Calculated properties

Na2TlNbO4 in I-42m | DFT-r2SCAN | E_form -2.15 eV/atom
ScInS3 in P2_1/m | rVV10 (remark: without LO-TO splitting) | ω_max(Γ) 356 1/cm
In3GaAs4 in Pmm2 | DFT-r2SCAN | a-axis length 4.238 Å | b-axis length 8.490 Å | cell parameter along the c axis 5.995 Å | mass density 5.496 g/cm³ | avg. NN distance rNN 2.552 Å
MgPtO3 in R3c | MACE-MPA-0 (machine-learned potential) | incompressibility 176 GPa
Al2BP2As in P3m1, (10-10) plane strained biaxially by -1% | DFT-r2SCAN | cell volume per atom 18.1 Å³ per atom
ZnTiO3 in P-1, +1% biaxial strain in the (001) plane | DFT-HSE06 | calculated E_gap 4.97 eV [measured: unstrained ZnTiO3 (R-3): band gap 3.1 eV]
MgZn2S2Se in I-4m2 | WC (remark: doubtful: it includes the strain energy of another functional's geometry) | E_form -0.96 eV/atom
Ga2AlBP4 in R3m, -2.25% biaxial strain in the (11-20) plane, other dimensions held | DFT-PBEsol | frequency of the lowest Γ-point optical mode (negative values denote imaginary frequencies) 64.61 1/cm
CaNi2Si in R-3m | MS1 | density of states N(E) averaged over approximately EF ± 0.2 eV 0.550 states/eV per atom | avg. Fermi velocity vF 5.515 10⁵ m/s
TaV2SiC4 in P3m1, -1% biaxial strain in the (10-10) plane | PET-OMat-S (machine-learned potential) (remark: without LO-TO splitting) | ω_max(Γ) 741 1/cm
MgNi2Al in Fm-3m | PET-OMAD-S (machine-learned potential) | longitudinal acoustic velocity (polycrystalline average) 5.728 km/s | polycrystalline transverse sound velocity 2.783 km/s | Debye temperature ΘD from the average sound velocity 400.7 K
Ti2Cd in I4/mmm | r²SCAN+rVV10 | density of states N(E) averaged over approximately EF ± 0.2 eV 0.560 states/eV per atom | avg. Fermi velocity vF 2.994 10⁵ m/s
Na3AsSe4 in I-43m | DFT-HSE06 | calculated minimum direct band gap 1.651 eV
ZrTiGe2O8 in Immm, at p = 5 GPa | optB88-vdW | cell volume per atom 10.6 Å³ per atom
Cs2ScBiTe4 in P2/m | DFT (LDA) (remark: doubtful) | hole effective mass (harmonic mean over directions) 0.396 m0
Ba2HfS2Se2 in I4/mmm | rVV10+SOC | elastic tensor component C13 26.83 GPa | elastic tensor component C33 100.8 GPa | elastic tensor component C44 18.49 GPa | Poisson's ratio νH in the Hill approximation 0.283 | longitudinal acoustic velocity (polycrystalline average) 4.158 km/s | polycrystalline transverse sound velocity 2.288 km/s